Calculated properties

Crystal  Case  Theory  Remark  P 2p3/2 binding energy shift relative to P bonded to 3 Cl in gas-phase PCl<sub>3</sub>, with the work function of the adsorbate-free surface added [eV]  Initial-state P 2p3/2 binding energy shift (vs. P bound to 3 Cl in gaseous PCl<sub>3</sub>, work function of the adsorbate-free surface added) [eV]  Core-hole screening part of ΔE<sub>B</sub>(P 2p3/2) relative to P coordinated by 3 Cl in PCl<sub>3</sub>(g), with the adsorbate-free work function Φ added [eV]
bare Ir(111)  P atom (in ClP; bonded to Cl, and to 3 Ir of the surface) of reacted PCl3 (split into ClP (on Ir) and 2 × Cl (on Ir)), coverage 0.98 per nm²  r2SCAN ΔSCF on r2SCAN+rVV10 geometries  not checked against measurements; other products may be lower  -4.19  -0.54  -3.65